crystal; symmetry; case; theory; remark; substitution energy [eV]
Sc2Hf2Ir3; R-3m; Ag substituting for Ir (11-fold site), 1 in 21; TM; doubtful: it includes the strain energy of another functional's geometry; 2.47
Ti2NbCo6Pt3; Pm; Fe substituting for Pt (next to 8 Co, 2 Nb and 2 Ti), 1 in 6; HSE06 hybrid DFT; doubtful: it includes the strain energy of another functional's geometry; -5.36
Sr2AlBiO6; P21/c; Sn substituting for Al, 1 in 4; DFT (PBEsol); -; 3.19
α-PbO2-type GeO2; Pbcn; P substituting for O, 1 in 16; r2SCAN meta-GGA; -; 7.26
TeO3; R-3c; Rh substituting for Te, 1 in 8; r2SCAN-L; doubtful: it includes the strain energy of another functional's geometry; 2.40
Cd2Hg5Te7; I-4m2, #119; Tl at the Hg position (Tl_Hg) (site 1 of 3), 1 out of 10; PET-MAD-S 1.6 (machine-learned potential); -; 0.13
PtPd5; P-6m2, #187; Ag at the Pd position (Ag_Pd) (site 2 of 3), 1 out of 45; r2SCAN+rVV10; doubtful: it includes the strain energy of another functional's geometry; -0.10
Ti3Ni; Pm-3n, #223; Mo at the Ti position (Mo_Ti), 1 out of 24; PET-OMat-S (machine-learned potential); -; -0.10
YCuO3; Pbcm; N substituting for O (next to 2 Cu), 1 in 24; TM; doubtful: it includes the strain energy of another functional's geometry; 4.06
KNaPtTe2; Cmc21, #36; Cl at the Te position (Cl_Te) (7-fold site), 1 out of 12; MACE-MPA-0 (machine-learned potential); -; -0.43
Cd2Hg4Se3Te3; Cm; In substituting for Hg (next to 2 Se and 2 Te), 1 in 12; r2SCAN+SOC; doubtful: it includes the strain energy of another functional's geometry; -0.29
RbAgO2; Pmmm, #47; N at the O position (N_O), 1 out of 16; DFT-LDA; doubtful: it includes the strain energy of another functional's geometry; 3.56
In2GaP2Sb; Imm2, #44; Pb at the Ga position (Pb_Ga), 1 out of 5; DFT-LDA; doubtful: it includes the strain energy of another functional's geometry; 1.67
ScPS4; -; Pb substituting for Sc in a sheet, 1 in 6; PET-OMat-S (machine-learned potential); -; 4.07
Ni3AgCu4; Pmm2, #25; Cd at the Ag position (Cd_Ag), 1 out of 4; DFT (PBEsol); -; -0.25
hafnium tritelluride; P21/m, #11; Bi at the Hf position (Bi_Hf), 1 out of 8; optB88-vdW; doubtful: it includes the strain energy of another functional's geometry; 3.07
YAlN2; P-4m2; Sn substituting for Al, 1 in 8; r2SCAN meta-GGA; -; 3.42
HgZn2SeTe2; P3m1, #156; As at the Se position (As_Se) (next to 4 Zn), 1 out of 6; PBEsol+D3; -; 1.47
C15 TiCo2; Fd-3m; Be substituting for Co, 1 in 16; r2SCAN+rVV10; doubtful: it includes the strain energy of another functional's geometry; -0.59
Ag2CuAl4; R3m; In substituting for Al (next to 3 Ag, 6 Al and 3 Cu), 1 in 16; r2SCAN meta-GGA; -; 0.54
Sn2GeSi2; P1; P substituting for Sn (site 2 of 4), 1 in 12; DFT (PBEsol); doubtful; 0.24
Hf4Zr3Ti; Pmn21, #31; Y at the Zr position (Y_Zr) (site 1 of 2), 1 out of 12; HSE06 hybrid DFT; -; 0.47
Ca2MgCu3As4; C222, #21; Ag at the Cu position (Ag_Cu) (4-fold site), 1 out of 9; DFT (PBEsol); -; -0.11
Ta2Co; I4/mcm; Cd substituting for Ta, 1 in 16; PET-MAD-S 1.6 (machine-learned potential); -; 1.63